First-principles data

[r2SCAN meta-GGA] YPd4AgHg (I-4m2), (112) surface: surface formation energy = 1.05 J/m²
[r2SCAN meta-GGA] SrCaAgIO6 (#4), (10-1) facet (remark: perhaps lowered by a distortion): surface formation energy = 0.80 J/m²
[r2SCAN meta-GGA] K2BaHfW2O9 (#156), (02-21) facet: surface formation energy = 1.24 J/m²
[r2SCAN+rVV10] Ni-Au-Zn compound NiAuZn (#99), (001) facet, spin-restricted: surface formation energy = 1.18 J/m²
[r2SCAN meta-GGA] Cs2Ba4CuZn4Si29 (I-4), (112) surface: surface formation energy = 0.92 J/m²
[r2SCAN meta-GGA] TaBO4 (I41/amd), (112) surface: surface formation energy = 1.07 J/m²
[r2SCAN meta-GGA] LiNbO3-type PbZnO3 (#161), (10-14) facet (remark: may be polar): surface formation energy = 1.20 J/m²
[r2SCAN meta-GGA] Mo-Ir-Pd compound MoIrPd (#10), (001) facet: surface formation energy = 1.35 J/m²